Simulation summary

formula, system, method, remark, "FS segregation energy with the solute staying at the site exposed by cleavage, substitutional site in bulk Rh as zero (negative = bound) [eV]"
Sn at the fcc Rh Σ5 (310)[001] symmetric tilt GB, one solute per 0.91 nm² of boundary area, r2SCAN, not checked against measurements, -1.40